Compound  Space group  Theory  Remark  Mean electron mass [m_e]
TiAuAl  F$\bar{4}$3m  PBEsol  -  0.59
LiAgSc2Se3Te  P1  vdW-DF-cx  -  1.04
MgHgS$_{2}$  P$\bar{4}$m2  r2SCAN  -  0.18
Al$_{5}$P$_{3}$Sb$_{2}$  I$\bar{4}$m2  vdW-DF-C09  doubtful  0.25
CdBeSe$_{2}$  Cm  mBEEF  -  0.19
Na$_{2}$MoO$_{2}$Te$_{2}$  C2/c  PBEsol  -  3.37
KTlIn$_{2}$F$_{4}$  Pm  PBEsol  -  0.49
Ir2BiSbP2  P21  HSE06  -  0.42
Sc$_{3}$InO$_{6}$  P$\bar{3}$m1  LDA  -  0.52
Ag$_{3}$In$_{2}$I$_{5}$  C2/m  PBEsol  doubtful  0.34
CaThI$_{6}$  C2/m  rVV10  -  0.89
Al$_{2}$PTaO$_{8}$  Cmmm  TASK  doubtful  1.06
monoclinic HfS6TiZr  Cm, monoclinic  TASK  doubtful  0.86
RbPdO$_{6}$Br  P312  r2SCAN  -  1.92
Mg$_{2}$HgZn$_{5}$Te$_{8}$  P3m1  PBEsol  -  0.08
SrCu2Te2  I4/mmm  HSE12s+SOC  -  0.25
Cs$_{2}$ScBiTe$_{4}$  P2/m  HSE06  -  0.27
Cu2HgTiSSe3  Cm  HSE06  doubtful  0.64
K2AuCuSe2  C2/m  r2SCAN+D3(BJ)-ATM  -  0.39
LiCaTeI  R3m  r2SCAN  doubtful  0.82
InGa$_{4}$N$_{5}$  I$\bar{4}$  r2SCAN  -  0.14
GaInS$_{2}$  R3m  MGGAC  -  0.40
YTeF  P6$_{3}$mc  WC  -  1.11
Mg$_{3}$Hg$_{2}$Se$_{5}$  R3m  HLE17  -  0.15
AsSeCl  P3m1  SG4  -  0.28
Zn$_{3}$HgS$_{2}$Se$_{2}$  R3m  r2SCAN  -  0.12
Na$_{3}$Cd$_{2}$Cl$_{7}$  I4/mmm  r2SCAN  -  0.47
K2MgCdSb2  P-4m2  r2SCAN  -  0.16
AlB$_{2}$P$_{2}$As  I$\bar{4}$m2  r2SCAN-L  doubtful  0.36
Ca2ScNbO6  Fm-3m  r2SCAN  -  0.61
Mg$_{2}$S$_{3}$O  P2$_{1}$  LMBJ  -  1.35
Ca$_{3}$Bi$_{2}$Se$_{6}$  R$\bar{3}$m  mTASK  -  0.43